Computed values

| formula | space group | system | theory | remark | result |
|---|---|---|---|---|---|
| Fe2Zn3SiS8 | P-4, tetragonal | - | r²SCAN | - | bulk elastic modulus 47 GPa |
| CsCl-type CsI | - | - | an optimally tuned hybrid (PBE-based, with a spin-orbit correction) | - | offset of the lowest direct gap above the band gap, calculated with the optimally tuned hybrid 0.00 eV |
| YMg2O6P | P2_12_12_1, orthorhombic | - | r2SCAN+rVV10 | - | calculated E_gap 4.78 eV |
| CoVB4 | P2/m, monoclinic | - | r²SCAN | - | bulk elastic modulus 291 GPa |
| Zr2Fe3Si | P63/mmc | - | PBEsol | the magnetic order is undecided | net magnetic moment μ 0.64 μB/atom |
| CrCoF7 | C2/m, monoclinic | - | HSE06+D3 | - | average volume per atom 12.6 Å3/atom |
| Sc2MnCuO5 | P-6m2, hexagonal | - | r2SCAN+U | - | calculated direct band gap 1.48 eV |
| CuNiO3 | Cmmm | (241) surface | r²SCAN | - | work function Φ 5.94 eV |
| PtNiS2 | P4_2/mmc, tetragonal | - | r2SCAN+rVV10 | - | average volume per atom 17.2 Å3/atom |
| Bi4Te5 | P-3m1, trigonal | - | r2SCAN+rVV10 | - | calculated E_gap 0.00 eV |
| BiMnLi3Te | R-3m, rhombohedral | - | r2SCAN+rVV10 | - | net magnetic moment μ 0.00 μB/atom |
| AlZnGeN3 | P6_1, hexagonal | - | r²SCAN | - | average volume per atom 11.1 Å3/atom |
| Rh2ZnSiS6 | P4_2/nmc, tetragonal | - | r2SCAN+rVV10 | - | net magnetic moment μ 0.00 μB/atom |
| MoBa3N4 | P-43m, cubic | - | the learned potential PET-MAD, at its own relaxed structure and not DFT's | - | V_0 (MLIP-relaxed structure) 22.14 Å3/atom; E_f (MLIP energies, MLIP-relaxed geometries) -0.850 eV atom⁻¹; ΔE_MLIP vs. competing phases (all phases MLIP-relaxed) 243 meV per atom |
| Ni2InAlO5 | Pmma | - | r2SCAN+U | - | ΔH_f -1.99 eV atom⁻¹ |
| ZnGaAlAs2S | P3m1 | - | HSE06 | - | average volume per atom 22.0 Å3/atom |